{"compound": "amorphous Ga-Zn oxide (Ga:Zn = 1:5)", "system": "Zn atom (neighbours O at 1.95, 2.00 and 2.03 Å; nearest metal Zn at 2.76 Å; 1.91 Å from the defect) with the most spin in its sphere at an O vacancy (charge +1; the missing O was bonded to 4 Zn; nearest metals Zn at 1.8 Å, Zn at 1.9 Å, Zn at 2.4 Å, Zn at 3.0 Å and Zn at 3.1 Å)", "method": "r²SCAN", "remark": "not checked against measurements; a learned potential made the glass; the isotropic part lacks core polarization; this form is never the stable one in HSE06", "isotropic ⁶⁷Zn hyperfine coupling [MHz]": 316, "principal ⁶⁷Zn hyperfine value (smallest in size) [MHz]": 305, "principal ⁶⁷Zn hyperfine value (middle in size) [MHz]": 307, "principal ⁶⁷Zn hyperfine value (largest in size) [MHz]": 336}
{"compound": "InGaZnO4 in the amorphous state", "system": "Zn atom (neighbours O at 1.89, 1.93, 2.02 and 2.20 Å; H at 1.75 Å; nearest metal Ga at 2.96 Å; 1.75 Å from the defect) at interstitial H (charge 0; as H on metal; nearest metals Zn at 1.8 Å, Zn at 2.3 Å, In at 3.2 Å, Ga at 3.2 Å and In at 3.3 Å)", "method": "LAK on r2SCAN geometries", "remark": "a learned potential made the glass; the structure isn't a minimum in HSE06; the isotropic part lacks core polarization; this form is never the stable one in HSE06", "isotropic ⁶⁷Zn hyperfine coupling [MHz]": -74.4, "principal ⁶⁷Zn hyperfine value (smallest in size) [MHz]": -49.0, "principal ⁶⁷Zn hyperfine value (middle in size) [MHz]": -77.4, "principal ⁶⁷Zn hyperfine value (largest in size) [MHz]": -96.7}
{"compound": "amorphous gallium-zinc oxide (1:1 Ga:Zn)", "system": "Zn atom (neighbours O at 1.91 and 1.92 Å; nearest metal Ga at 2.66 Å; 2.25 Å from the defect) with the most spin in its sphere at an O vacancy holding one H (charge 0; as H on metal; the missing O was bonded to 2 Ga and 2 Zn; nearest metals Zn at 1.9 Å, Ga at 2.1 Å, Ga at 2.1 Å, Zn at 2.3 Å and Zn at 3.2 Å)", "method": "LAK on r2SCAN geometries", "remark": "not checked against measurements; a learned potential made the glass; the isotropic part lacks core polarization; this form is never the stable one in HSE06", "isotropic ⁶⁷Zn hyperfine coupling [MHz]": 424, "principal ⁶⁷Zn hyperfine value (smallest in size) [MHz]": 410, "principal ⁶⁷Zn hyperfine value (middle in size) [MHz]": 415, "principal ⁶⁷Zn hyperfine value (largest in size) [MHz]": 448}
{"compound": "amorphous indium-zinc oxide (1:3 In:Zn)", "system": "Zn atom (neighbours O at 1.95, 1.98, 2.01 and 2.34 Å; nearest metal Zn at 2.79 Å; 2.11 Å from the defect) at an O vacancy (charge +1; the missing O was bonded to 1 In and 3 Zn; nearest metals In at 1.9 Å, Zn at 2.0 Å, Zn at 2.1 Å, Zn at 2.3 Å and Zn at 3.4 Å)", "method": "LAK on r2SCAN geometries", "remark": "not checked against measurements; a learned potential made the glass; it may ionize in a larger cell; the isotropic part lacks core polarization; this form is never the stable one in HSE06", "isotropic ⁶⁷Zn hyperfine coupling [MHz]": 33.2, "principal ⁶⁷Zn hyperfine value (smallest in size) [MHz]": 30.7, "principal ⁶⁷Zn hyperfine value (middle in size) [MHz]": 31.3, "principal ⁶⁷Zn hyperfine value (largest in size) [MHz]": 37.7}
{"compound": "amorphous oxide with a metal composition of In:Ga:Zn = 5:1:6", "system": "Zn atom (neighbours O at 1.92, 1.98 and 1.99 Å; H at 1.71 Å; nearest metal Zn at 3.01 Å; 1.71 Å from the defect) at an O vacancy holding two H (charge +1; as two H on metals; the missing O was bonded to 4 Zn; nearest metals Zn at 1.8 Å, Zn at 1.9 Å, Zn at 1.9 Å, Zn at 2.1 Å and Ga at 3.5 Å)", "method": "HSE06 on r2SCAN geometries", "remark": "a learned potential made the glass; the structure isn't a minimum in HSE06; the isotropic part lacks core polarization; this form is never the stable one in HSE06", "isotropic ⁶⁷Zn hyperfine coupling [MHz]": 17.4, "principal ⁶⁷Zn hyperfine value (smallest in size) [MHz]": 12.4, "principal ⁶⁷Zn hyperfine value (middle in size) [MHz]": 13.1, "principal ⁶⁷Zn hyperfine value (largest in size) [MHz]": 26.8}
{"compound": "amorphous indium-zinc oxide (1:1 In:Zn)", "system": "Zn atom (neighbours O at 1.89, 1.97, 2.07 and 2.10 Å; H at 1.76 Å; nearest metal In at 3.00 Å; 1.76 Å from the defect) at interstitial H (charge 0; as H on metal; nearest metals Zn at 1.8 Å, Zn at 1.8 Å, In at 2.9 Å, In at 3.0 Å and Zn at 3.2 Å)", "method": "r²SCAN", "remark": "a learned potential made the glass; the structure isn't a minimum in HSE06; the isotropic part lacks core polarization; this form is never the stable one in HSE06", "isotropic ⁶⁷Zn hyperfine coupling [MHz]": -28.6, "principal ⁶⁷Zn hyperfine value (smallest in size) [MHz]": -9.1, "principal ⁶⁷Zn hyperfine value (middle in size) [MHz]": -36.8, "principal ⁶⁷Zn hyperfine value (largest in size) [MHz]": -39.9}
{"compound": "amorphous oxide with a metal composition of In:Ga:Zn = 1:1:4", "system": "Zn atom (neighbours O at 1.96, 1.97, 1.99 and 2.06 Å; nearest metal Zn at 3.03 Å; 4.07 Å from the defect) at an O vacancy (charge +1; the missing O was bonded to 1 In, 1 Ga and 1 Zn; nearest metals In at 1.9 Å, Zn at 2.2 Å, Ga at 2.8 Å, Zn at 3.1 Å and Zn at 3.3 Å)", "method": "HSE06 on r2SCAN geometries", "remark": "not checked against measurements; a learned potential made the glass; it may ionize in a larger cell; the isotropic part lacks core polarization; this form is never the stable one in HSE06", "isotropic ⁶⁷Zn hyperfine coupling [MHz]": 20.4, "principal ⁶⁷Zn hyperfine value (smallest in size) [MHz]": 19.9, "principal ⁶⁷Zn hyperfine value (middle in size) [MHz]": 20.0, "principal ⁶⁷Zn hyperfine value (largest in size) [MHz]": 21.2}
{"compound": "amorphous Ga-Zn oxide (Ga:Zn = 1:2)", "system": "Zn atom (neighbours O at 1.89, 1.91 and 2.01 Å; nearest metal Zn at 2.76 Å; 2.25 Å from the defect) at an O vacancy (charge +1; the missing O was bonded to 1 Ga and 3 Zn; nearest metals Ga at 1.6 Å, Zn at 2.3 Å, Zn at 2.4 Å, Zn at 2.5 Å and Ga at 3.5 Å)", "method": "r²SCAN", "remark": "not checked against measurements; a learned potential made the glass; the isotropic part lacks core polarization; this form is never the stable one in HSE06", "isotropic ⁶⁷Zn hyperfine coupling [MHz]": 91.0, "principal ⁶⁷Zn hyperfine value (smallest in size) [MHz]": 81.0, "principal ⁶⁷Zn hyperfine value (middle in size) [MHz]": 85.0, "principal ⁶⁷Zn hyperfine value (largest in size) [MHz]": 106}
{"compound": "amorphous oxide with a metal composition of In:Ga:Zn = 1:2:1", "system": "Zn atom (neighbours O at 1.92, 1.95, 2.11 and 2.34 Å; H at 1.78 Å; nearest metal In at 3.22 Å; 1.78 Å from the defect) at interstitial H (charge 0; as H on metal; nearest metals Zn at 1.8 Å, Ga at 2.5 Å, Ga at 2.9 Å, Ga at 3.0 Å and Ga at 3.1 Å)", "method": "r²SCAN", "remark": "a learned potential made the glass; the isotropic part lacks core polarization; this form is never the stable one in HSE06", "isotropic ⁶⁷Zn hyperfine coupling [MHz]": -22.2, "principal ⁶⁷Zn hyperfine value (smallest in size) [MHz]": -3.7, "principal ⁶⁷Zn hyperfine value (middle in size) [MHz]": -30.6, "principal ⁶⁷Zn hyperfine value (largest in size) [MHz]": -32.5}
{"compound": "amorphous Ga-Zn oxide (Ga:Zn = 2:1)", "system": "Zn atom (neighbours O at 1.89, 1.95, 1.97 and 2.01 Å; nearest metal Zn at 3.01 Å; 4.72 Å from the defect) at an O vacancy holding one H (charge 0; as H on metal; the missing O was bonded to 3 Ga; nearest metals Ga at 1.7 Å, Ga at 1.9 Å, Ga at 2.2 Å, Zn at 3.1 Å and Ga at 3.1 Å)", "method": "r²SCAN", "remark": "not checked against measurements; a learned potential made the glass; the isotropic part lacks core polarization; this form is never the stable one in HSE06", "isotropic ⁶⁷Zn hyperfine coupling [MHz]": 12.6, "principal ⁶⁷Zn hyperfine value (smallest in size) [MHz]": 11.6, "principal ⁶⁷Zn hyperfine value (middle in size) [MHz]": 11.7, "principal ⁶⁷Zn hyperfine value (largest in size) [MHz]": 14.7}
{"compound": "amorphous oxide with a metal composition of In:Ga:Zn = 1:3:6", "system": "Zn atom (neighbours O at 1.89, 1.91, 2.12 and 2.15 Å; H at 1.71 Å; nearest metal Ga at 2.85 Å; 1.71 Å from the defect) at interstitial H (charge 0; as H on metal; nearest metals Zn at 1.7 Å, Zn at 1.7 Å, Ga at 2.5 Å, Zn at 2.9 Å and In at 3.4 Å)", "method": "LAK on r2SCAN geometries", "remark": "a learned potential made the glass; the structure isn't a minimum in HSE06; the isotropic part lacks core polarization; this form is never the stable one in HSE06", "isotropic ⁶⁷Zn hyperfine coupling [MHz]": -54.9, "principal ⁶⁷Zn hyperfine value (smallest in size) [MHz]": -34.4, "principal ⁶⁷Zn hyperfine value (middle in size) [MHz]": -57.4, "principal ⁶⁷Zn hyperfine value (largest in size) [MHz]": -72.8}
{"compound": "amorphous indium-zinc oxide (1:5 In:Zn)", "system": "Zn atom (neighbours O at 1.97, 2.00 and 2.11 Å; nearest metal Zn at 2.48 Å; 1.69 Å from the defect) at an O vacancy (charge +1; the missing O was bonded to 1 In and 3 Zn; nearest metals Zn at 1.7 Å, Zn at 2.3 Å, Zn at 2.4 Å, In at 2.6 Å and Zn at 3.3 Å)", "method": "r²SCAN", "remark": "not checked against measurements; a learned potential made the glass; the isotropic part lacks core polarization; this form is never the stable one in HSE06", "isotropic ⁶⁷Zn hyperfine coupling [MHz]": 252, "principal ⁶⁷Zn hyperfine value (smallest in size) [MHz]": 241, "principal ⁶⁷Zn hyperfine value (middle in size) [MHz]": 250, "principal ⁶⁷Zn hyperfine value (largest in size) [MHz]": 266}
{"compound": "amorphous oxide with a metal composition of In:Ga:Zn = 1:1:2", "system": "Zn atom (neighbours O at 1.92, 1.93 and 1.96 Å; H at 1.70 Å; nearest metal Zn at 2.79 Å; 1.7 Å from the defect) at an O vacancy holding two H (charge +1; as two H on metals; the missing O was bonded to 1 Ga and 2 Zn; nearest metals Ga at 1.9 Å, Zn at 2.0 Å, Zn at 2.2 Å, Zn at 3.2 Å and Ga at 3.3 Å)", "method": "r²SCAN", "remark": "a learned potential made the glass; the structure isn't a minimum in HSE06; the isotropic part lacks core polarization; this form is never the stable one in HSE06", "isotropic ⁶⁷Zn hyperfine coupling [MHz]": -5.4, "principal ⁶⁷Zn hyperfine value (smallest in size) [MHz]": -11.6, "principal ⁶⁷Zn hyperfine value (middle in size) [MHz]": 15.1, "principal ⁶⁷Zn hyperfine value (largest in size) [MHz]": -19.6}
{"compound": "amorphous oxide with a metal composition of In:Ga:Zn = 2:1:3", "system": "Zn atom (neighbours O at 1.94, 1.99 and 2.01 Å; H at 1.70 Å; nearest metal Zn at 2.90 Å; 1.7 Å from the defect) at interstitial H (charge 0; as H on metal; nearest metals Zn at 1.7 Å, Zn at 1.7 Å, Zn at 2.6 Å, Zn at 2.8 Å and Zn at 3.1 Å)", "method": "r²SCAN", "remark": "a learned potential made the glass; the isotropic part lacks core polarization; this form is never the stable one in HSE06", "isotropic ⁶⁷Zn hyperfine coupling [MHz]": -33.0, "principal ⁶⁷Zn hyperfine value (smallest in size) [MHz]": -22.8, "principal ⁶⁷Zn hyperfine value (middle in size) [MHz]": -31.5, "principal ⁶⁷Zn hyperfine value (largest in size) [MHz]": -44.6}
{"compound": "amorphous In-Zn oxide (In:Zn = 1:2)", "system": "Zn atom (neighbours O at 1.93, 1.96 and 2.00 Å; nearest metal Zn at 2.86 Å; 1.95 Å from the defect) at an O vacancy holding one H (charge 0; as H on metal; the missing O was bonded to 1 In and 3 Zn; nearest metals In at 1.9 Å, Zn at 1.9 Å, In at 2.4 Å, In at 2.6 Å and Zn at 3.2 Å)", "method": "r²SCAN", "remark": "not checked against measurements; a learned potential made the glass; it may ionize in a larger cell; the isotropic part lacks core polarization; this form is never the stable one in HSE06", "isotropic ⁶⁷Zn hyperfine coupling [MHz]": 212, "principal ⁶⁷Zn hyperfine value (smallest in size) [MHz]": 204, "principal ⁶⁷Zn hyperfine value (middle in size) [MHz]": 206, "principal ⁶⁷Zn hyperfine value (largest in size) [MHz]": 227}